Computed values

DFT-LDA run on Cd2AsI [P-6m2], pressurized to 1 GPa finished: near-Fermi-level density of states (DOS, window half-width ≈ 0.2 eV) = 0.253 states/eV per atom, Fermi velocity averaged over the Fermi surface = 5.042 10⁵ m/s
SCAN run on Ti4Si3C [Fmmm] finished: near-Fermi-level density of states (DOS, window half-width ≈ 0.2 eV) = 0.445 states/eV per atom
DFT (PBE) run on Si2CGe [Cm], -1.2% biaxial strain parallel to (010) finished: near-Fermi-level density of states (DOS, window half-width ≈ 0.2 eV) = 0.118 states/eV per atom, total energy per atom referenced to zero strain = 4.069 meV/atom, mean in-plane stress (negative in compression) = -3.400 GPa
DFT (PBEsol) run on YInN2 [P4/mmm], -1% uniaxial strain along [110] (remark: doubtful) finished: near-Fermi-level density of states (DOS, window half-width ≈ 0.2 eV) = 0.034 states/eV per atom
DFT (PBEsol) run on MoWN2 [Pmc21] finished: near-Fermi-level density of states (DOS, window half-width ≈ 0.2 eV) = 0.410 states/eV per atom, Voigt–Reuss–Hill shear modulus = 234.0 GPa, VRH-averaged elastic modulus E = 582.4 GPa, Poisson's ratio from the Hill-averaged bulk and shear moduli = 0.244, speed of sound (longitudinal, polycrystalline) = 7.319 km s⁻¹, polycrystalline shear wave velocity = 4.257 km s⁻¹
DFT-LDA run on SnGe3 [P63mc], [0001] axis strained uniaxially by +1.5% finished: near-Fermi-level density of states (DOS, window half-width ≈ 0.2 eV) = 0.073 states/eV per atom, total energy per atom referenced to zero strain = 2.092 meV/atom, uniaxial stress σ (positive in tension) = 1.776 GPa
RPBE run on NiTa3Si4 [Pm], -1.5% biaxial strain parallel to (001) (remark: doubtful: the average over energy may be far from the value at the Fermi level itself, and can even change the other way) finished: near-Fermi-level density of states (DOS, window half-width ≈ 0.2 eV) = 0.419 states/eV per atom
r2SCAN meta-GGA run on MoCrTaC3 [P3m1], -1% biaxial strain parallel to (0001) finished: near-Fermi-level density of states (DOS, window half-width ≈ 0.2 eV) = 0.440 states/eV per atom, spin polarization near the Fermi level = 13.67 %, maximum spin magnetic moment on a single atom = 2.016 Bohr magnetons
WC run on AgPt [P-6m2], [0001] axis strained uniaxially by +1.5% finished: near-Fermi-level density of states (DOS, window half-width ≈ 0.2 eV) = 0.397 states/eV per atom, Fermi velocity averaged over the Fermi surface = 8.700 10⁵ m/s, total energy per atom referenced to zero strain = 2.006 meV/atom, uniaxial stress σ (positive in tension) = 3.272 GPa
DFT-LDA run on Co6MoAl [P4/mmm] finished: near-Fermi-level density of states (DOS, window half-width ≈ 0.2 eV) = 1.209 states/eV per atom, spin polarization near the Fermi level = -10.30 %, maximum spin magnetic moment on a single atom = 0.195 Bohr magnetons
DFT (PBE) run on NbC [P3m1] finished: near-Fermi-level density of states (DOS, window half-width ≈ 0.2 eV) = 0.768 states/eV per atom
optB88-vdW run on PtVSe4 [P2/m], pressurized to 1 GPa finished: near-Fermi-level density of states (DOS, window half-width ≈ 0.2 eV) = 0.548 states/eV per atom, spin polarization near the Fermi level = 63.46 %, maximum spin magnetic moment on a single atom = 1.400 Bohr magnetons